* zero-bias junction of FE HfO2(001) (Pca2_1) with N-terminated VN(111) on both sides, 8 cation layers thick, VN (NaCl structure) strained to the film's in-plane lattice, single-domain state, abrupt interfaces, polarization zero at cubic fluorite: RPBE on r2SCAN+rVV10 geometries (remark: the same calculation in r2SCAN+rVV10 missed its lab check; an electrode reconstructed; includes any change in the interface's bonding) change in the electron barrier on polarization switching (pointing away from the electrode minus toward it) -1.95 eV
* Cr(001)/P4mm-PbZr0.5Ti0.5O3(001)/Cr(001) junction in short circuit, 17 cation planes thick, ending in PbO, ordered alloy, bcc Cr strained to fit the film, abrupt single-domain model: RPBE on r2SCAN+rVV10 geometries (remark: the same calculation in r2SCAN+rVV10 missed its lab check; sensitive to spin; a band edge is near the Fermi level in r2SCAN+rVV10, so carriers may spill into the film; electrons in the film probably pin an interface's barrier; includes any change in the interface's bonding) change in the electron barrier on polarization switching (pointing away from the electrode minus toward it) -0.11 eV